1. bilayer HfSe$_2$ stacked AbC AcB with one layer rotated in plane by 180°, in-plane lattice strained -4% along both axes, site letters run upward, cations lowercase and anions uppercase: optB86b-vdW (remark: not checked against measurements; rough, as the gap is nearly or fully closed; sensitive to the choice of valence shells) interlayer spacing between the facing atomic planes 3.107 Å
2. clean ruthenium (0001) surface, tetrakis(tert-butoxo)hafnium adsorbed on a full inhibitor layer of butanal (bound by butanal → C4H7O* + ½ H2; 3.8 per nm²), less one molecule per cell,, A = 1.57 nm² per cell: transition-state theory on r2SCAN+rVV10 (remark: not checked against measurements; the inhibitors move aside, over an unknown barrier; with estimated vibrations) Arrhenius activation energy of molecular desorption (250 °C) 1.15 eV, log10 of the prefactor of molecular desorption in s⁻¹ (250 °C) 20.8, log10 of the rate constant of molecular desorption in s⁻¹ (150 °C) 7.1, log10 of the rate constant of molecular desorption in s⁻¹ (250 °C) 9.7, log10 of the rate constant of molecular desorption in s⁻¹ (350 °C) 11.5
3. V_O in amorphous In-Ga-O (In:Ga = 2:1 at. ratio), 180-atom supercell, sample 7: HSE06 + transition-state theory with r2SCAN prefactors (remark: a learned potential made the glass; not checked against measurements; corrected for the glass's own relaxation) log10 of the defect's diffusivity in cm²/s (charge +2, at 100 °C) -19.0, log10 of the defect's diffusivity in cm²/s (charge +2, at 200 °C) -15.1, log10 of the defect's diffusivity in cm²/s (charge +2, at 300 °C) -12.6, log10 of the defect's diffusivity in cm²/s (charge +2, at 400 °C) -10.8
4. diamond cubic silicon, Sn$_{Si}$–F$_{i}$ pair, charge 0, spin 1/2, about Cs symmetry, nucleus: Sn with 1 F at 2.20 Å and 3 Si at 2.51 Å, part of the defect and with the most spin: HSE06 (remark: this charge is never the stable one; probably depends on the cell's size; the isotropic part lacks core polarization) principal ¹¹⁹Sn hyperfine value (smallest in size) -817 MHz, principal ¹¹⁹Sn hyperfine value (middle in size) -818 MHz, principal ¹¹⁹Sn hyperfine value (largest in size) -1290 MHz